Calculated properties

| crystal | symmetry | system | method | remark | result |
|---|---|---|---|---|---|
| ThCu2Si2 | P4/nmm | - | PET-MAD-S 1.6 (machine-learned potential) | - | shear modulus (Hill average) 42.44 GPa; Young's modulus (Hill average) 113.7 GPa; elastic constant C11 186.5 GPa; elastic constant C12 75.62 GPa; elastic constant C13 92.18 GPa; elastic constant C33 171.2 GPa |
| SiGe2C | P-4m2 | under uniaxial strain of +1% in the [100] direction | DFT (PBE) | - | volume 17.1 Å³ per atom |
| TiPdSi2 | Pmc21 | (100) in-plane biaxial strain of +1%, no out-of-plane cell relaxation | RPBE | - | density of states within about 0.2 eV of the Fermi level 0.427 states/eV per atom |
| Ga2AlP3 | P3m1 | under uniaxial strain of +2.4% in the [1-100] direction | DFT (PBE) | - | volume 21.5 Å³ per atom |
| AuYH4 | Cmmm | - | r2SCAN+rVV10 | - | density of states within about 0.2 eV of the Fermi level 0.073 states/eV per atom |
| HfGeSi4N8 | Pm | - | DFT (PBE) | - | hole mass (harmonic mean over directions) 1.197 m_e |
| Al4Sb3N | P-43m | cell parameters taken from Ga4Sb3N | DFT-LDA | - | density of states within about 0.2 eV of the Fermi level 0.376 states/eV per atom |
| Ir2Pb2O7 | Fd-3m | +1% biaxial strain in the (111) plane | PET-OMat-S+D3(BJ) (machine-learned potential) | - | volume 12.8 Å³ per atom |
| ordered In0.5Ga0.5N | P3m1 | biaxially strained by +4.5% in the (0001) plane | MACE-MPA-0 (machine-learned potential) | - | volume 14.8 Å³ per atom |
| ordered CsCl0.2Br0.8 | I4/m | - | DFT-LDA | - | calculated smallest direct gap 4.112 eV |
| GeSb2S4 | I-4m2 | - | r2SCAN+rVV10 | doubtful: it includes the strain energy of another functional's geometry | formation energy -0.22 eV per atom |
| RuFe | Pm-3m | - | DFT (PBE) | - | density 10.05 g/cm³; mean distance to the nearest neighbour 2.564 Å; lattice constant a 2.960 Å; shortest distance from Ru to another atom 2.564 Å |